We ran RPBE on C diffusion along the coincidence interface of Rh(111) with N-terminated wurtzite AlN(000-1) (matched at 4:3 surface cells, rotated by 30°, AlN strained by -0.1% and -0.1%) (remark: the same calculation in r2SCAN missed its lab check; an idealized interface) and found that its energy of the segregated solute minus that at its most stable site in bulk Rh is -0.40 eV.
When the ligand transfer F* + SiBr4 → Br* + SiFBr3, which hands Br to a top Al atom (originally bonded to 4 F and 2 O) on non-crystalline AlOF (1.39 nm² cell) is calculated with ωB97M-V//r2SCAN+rVV10 (remark: not checked against measurements; one site of one small amorphous model; the starting site has a lower form), the adsorption energy of the reactant in the initial state, negative when bound is -0.68 eV, the reaction energy from the separated reactants to the separated products is -0.24 eV and the reaction energy before product desorption, relative to the separated reactants is -0.13 eV.
We ran ωB97X-D3(BJ) on the activated complex in the gas-phase protolytic reaction VCl4 + HN(CH3)2 → V(N(CH3)2)Cl3 + HCl (doublet path) and found that its d(V–Cl) of the breaking bond is 2.87 Å, its Mayer bond order of the breaking V–Cl bond is 0.35, its d(H–N) of the breaking bond is 1.39 Å, its Mayer bond order of the breaking H–N bond is 0.26, its V···N separation in the nascent bond is 1.88 Å and its Mayer bond index for the forming V-N bond is 0.94.
We ran B3LYP-D4/C-PCM on the transition state in the aqueous oxidation of the Si-Si bond of SiF-Si at a corner of a ten-atom cage cut from silicon and capped with H, as on a (111) face (a cluster model of silicon) by H2SO5 (3 further explicit waters, etchant at 1 mol/L, its parts already together, one-step oxidation; at this point: 2 Si-O bonds form, Si-Si breaks, O-O breaks and 2 H transfers) and found that its Si–Si distance to the leaving group is 2.422 Å, its modulus of the imaginary frequency ωi is 443 cm⁻¹, its interatomic distance r(Si-O) for the developing bond is 1.827 Å and its angle between the forming bond and the leaving-group bond is 76 °.
When an O atom (bonded to 2 Ga at 1.79 Å) in non-crystalline Ga-Zn oxide of metal composition Ga:Zn = 5:1 (defect-free, quenched sample 8) is calculated with DFT (r2SCAN) (remark: such values missed their lab check; a learned potential made the glass; the sign means little, as η is near 1), the nuclear quadrupole coupling constant C_Q of ¹⁷O is 4.37 MHz and the quadrupolar asymmetry parameter ηQ is 0.94.
We ran r2SCAN molecular dynamics on one impact of a neutral 25 eV Ar atom on initially bare TiN(100), after 5.6 exchanges per nm² of N for O (incident along the normal, on a line that passes 1.02 Å from O at the top and 1.35 Å from Ti 0.2 Å below the top, slab at 0 K, depths below the host's highest atom, negative above it) (remark: one trajectory, not a mean) and found that its change in potential energy ΔU at t = 38.5 fs is 12.40 eV, its change in potential energy ΔU at t = 75.9 fs is 16.68 eV, its change in potential energy ΔU at t = 126.4 fs is 11.59 eV, its change in potential energy ΔU at t = 157.3 fs is 8.68 eV, its change in potential energy ΔU at t = 171.3 fs is 10.90 eV and its change in potential energy ΔU at t = 199.4 fs is 10.49 eV.
We ran binary-encounter-Bethe (BEB) theory on Hartree-Fock orbitals with an ωB97M-V threshold on gaseous SiMe3(dmp) (name: (3-dimethylaminopropyl)trimethylsilane) (remark: this method missed its lab check) and found that its peak electron-impact total ionization cross section (TICS) is 27.4 Å².
We ran r2SCAN+rVV10 on a single chlorine adatom on a bare TaC(100) surface and found that its adatom–Ta bond length (shortest) at the most stable site is 2.40 Å, its zad − z_top(clean) at the lowest-energy site is 2.45 Å, its net atomic charge from Bader analysis at the most stable site is -0.66 e and its magnitude of the Hirshfeld atomic spin population N↑ − N↓ of the adatom at the minimum-energy site is 0.00 Bohr magnetons.
When the reaction ZrBr* + H* → Zr* + HBr* on Al-terminated D023-ZrAl3(110) is calculated with harmonic transition-state theory on RPBE//rev-vdW-DF2, the log10 kb (s⁻¹ per site, unit coverages) at 300 °C is 13.0.
We ran hybrid DFT (HSE06) on C on O's site next to Si on Hf's site in HfZrO4 in Pc (polar orthorhombic phase, Hf and Zr in alternate (001) planes, charge -1, spin 1/2, on the O site with 2 Hf and 2 Zr at a mean 2.19 Å, about C1 symmetry, nucleus: O with 2 Hf at 2.07 to 2.12 Å and 1 Zr at 2.14 Å, 4.39 Å from the atom with the most spin) (remark: this charge is never the stable one) and found that its ¹⁷O A_iso is -8.85 MHz, its ¹⁷O anisotropic hfi parameter (A∥ − a)/2 is -2.25 MHz, its CQ(¹⁷O) is 1.71 MHz, its electric field gradient asymmetry parameter is 0.45, its spin density integrated over the atom's Voronoi cell is 0.013 electrons and its net s-electron spin within the atom's projector augmented-wave sphere is 0.001 electrons.
When a regular C-C bond with added Cl near the interface of SiO2 on the polar faces of 4H-SiC (model 4) (1.1 Å into the 4H-SiC from interface 1, the Si face, (0001), of 4H-SiC against SiO2) is calculated with DFT (r2SCAN) (remark: one site in one model; shallow levels aren't counted; the passivant doesn't stay bonded at the defect; the defect moves or rebonds away from this site; its depth differs with its charge), the favoured charge state with the Fermi energy at the 4H-SiC VBM is 1 e and the stable charge state at the CBM of 4H-SiC is -1 e.
When a Ga atom (bonded to 4 O; 3.39 Å from the defect) at an O vacancy (charge +2; the missing O was bonded to 2 Ga and 1 Zn; nearest metals Ga at 1.9 Å, Ga at 2.1 Å, Zn at 2.5 Å, Ga at 3.4 Å and Ga at 3.5 Å) in non-crystalline Ga-Zn oxide of metal composition Ga:Zn = 2:1 is calculated with DFT (r2SCAN) (remark: such values missed their lab check; a learned potential made the glass), the nuclear quadrupole coupling constant C_Q of ⁷¹Ga is 25.3 MHz and the quadrupolar asymmetry parameter ηQ is 0.79.
We ran harmonic transition-state theory on optB88-vdW//rev-vdW-DF2 on the elementary step HCOOH* → HCOO* + H* on CO-covered Ir(211) with 9.1 preadsorbed CO per nm² (1.09 nm² cell) (remark: the same calculation in rev-vdW-DF2 missed its lab check on clean surfaces' barriers) and found that its log10 kf(200 °C) in s⁻¹ is 9.7, its log10 kf(300 °C) in s⁻¹ is 10.3, its log10 kf(400 °C) in s⁻¹ is 10.7 and its log10 kb (s⁻¹ per site, unit coverages) at 300 °C is 5.4.
We ran HSE06 on r2SCAN geometries on cubic ZnS (F-43m) with Br/(Br+S) = 6.25% (1.6×10²¹ cm⁻³) (periodic array of neutral dopants, at the undoped r2SCAN lattice, no spin-orbit coupling) (remark: this method missed its lab check) and found that its calculated ΔEg (undoped host, same electron density, jellium background) is -0.174 eV.
We ran RPBE on rescaled r2SCAN geometries on a suspended (110)-oriented film, 0.44 nm in thickness, of Ru2Al3 in I4/mmm (2 atomic layers) (remark: functionals differ widely on its moments) and found that its max. site magnetic moment is 0.00 Bohr magnetons.
We ran PBEsol ΔSCF on r2SCAN+rVV10 geometries on an Al atom (in C2H5Al; bonded to 2 C, and to 3 Ta of the surface) of reacted AlMe2Cl (split into C2H5Al (on Ta), H (on Ta) and Cl (on Ta)) on adsorbate-free Ta(110) (coverage 0.81 per nm²) (remark: not checked against measurements; other products may be lower) and found that its vacuum-referenced Al 2p3/2 BE shift (adsorbate-free substrate's work function added) from the vapor-phase Me2AlCl value for Al with bonds to 2 C and Cl is -2.95 eV.
When an As_Si substituent at a Si dangling-bond site with three N back-bonds near the Si3N4/polar-Al0.25Ga0.75N interfaces (1.0 Å into the amorphous Si3N4 from interface 2, the N face, (000-1), of Al0.25Ga0.75N against Si3N4) is calculated with TASK (remark: one site in one model; includes a wider rearrangement of the stack; the same calculation in HSE06 missed its lab check), the (-1/-2) charge transition level above the VBM of Al0.25Ga0.75N is 3.43 eV.
We ran DFT (r2SCAN) on a Si dangling bond (backed by three Si, a centre of the Pb family) near the interface of Si(110)/SiO2 system (0.9 Å into the Si from interface 1, total charge 0, reaction: Si• + HF → Si-F + H) (remark: one path at one site in one model; not checked against measurements) and found that its reaction energy ΔEr with non-interacting reactants and non-interacting products is 0.25 eV.
When Si-site W at a full 60° dislocation in silicon (Si) in Fd-3m (Burgers vector 1/2⟨110⟩, line along ⟨110⟩, glide plane (111), core structure: glide set, with a 5/7 ring and its core atoms paired along the line, one defect per 15.4 Å of line) is calculated with DFT (r2SCAN) (remark: this method missed its lab check), the binding energy to the dislocation (positive = attractive) at a Fermi level 0.21 eV above the VBM is 1.17 eV and the binding energy to the dislocation (positive = attractive) at a Fermi level 0.34 eV above the VBM is 1.06 eV.
When a recoiling N atom in Si2N2O (sinoite structure, axes c < b < a, bonded to 3 Si, 200-atom cell at 0 K, kicked about 3° off [-100], 76° from pointing at a bonded neighbour, on a line that passes 0.2 Å from the N atom 3.9 Å ahead, one trajectory after a recoil of 18.8 eV) is calculated with r2SCAN molecular dynamics, the distance between the recoiling atom and its original site 27.24 fs into the recoil is 2.64 Å, the distance between the recoiling atom and its original site 39.48 fs into the recoil is 2.95 Å, the distance between the recoiling atom and its original site 59.79 fs into the recoil is 2.83 Å, the distance between the recoiling atom and its original site 86.94 fs into the recoil is 2.36 Å, the distance between the recoiling atom and its original site 131.38 fs into the recoil is 2.75 Å and the distance between the recoiling atom and its original site 194.34 fs into the recoil is 2.62 Å.
When nitrogen at an interstitial site (N_i) in rhombohedral perovskite lanthanum aluminum oxide is calculated with r2SCAN with HSE06 band edges (remark: a lower state may be missing; the guest may have taken a host atom's site; r2SCAN misplaces the host's 4f levels; the host's gap may be too narrow), the transition level (-3/-1) above Ev is 4.33 eV and the transition level (-3/-1) below Ec is 0.99 eV.
When silicon dioxide (SiO2) in P41212 (α-cristobalite structure, in shear on (001) along [010], other stresses relaxed) is calculated with DFT (r2SCAN), the elastic strain energy per atom at a shear strain of 1.4% is 0.7 meV/atom, the elastic strain energy per atom at a shear strain of 2.4% is 2.0 meV/atom, the elastic strain energy per atom at a shear strain of 3% is 3.0 meV/atom, the elastic strain energy per atom at a shear strain of 3.5% is 4.1 meV/atom, the elastic strain energy per atom at a shear strain of 4.4% is 6.3 meV/atom and the elastic strain energy per atom at a shear strain of 5.2% is 9.1 meV/atom.
When N on O's site next to a vacancy of O in beta-Ga2O3 in C2/m (on the O site with 4 Ga neighbours at a mean 2.01 Å and the O site with 4 Ga neighbours at a mean 2.01 Å, net spin 1 μB at charge +2 and 0 μB at charge +1, in a metastable form at charge +2) is calculated with DFT (r2SCAN) (remark: from an extrapolated curve; such values missed their lab check), the E(q = +2, Req of q = +1) − E(q = +2, Req of q = +2) is 0.99 eV and the HR factor, q = +2, starting at the q = +1 geometry is 28.
We ran r2SCAN+rVV10 on perovskite PbTiO3 ((111) film at +2% biaxial strain, space group Cm) (remark: not checked against measurements) and found that its effective number of neighbours coordinating titanium is 4.8, its largest deviation of Ti from its ideal lattice site is 0.30 Å and its largest deviation of O from its ideal lattice site is 0.02 Å.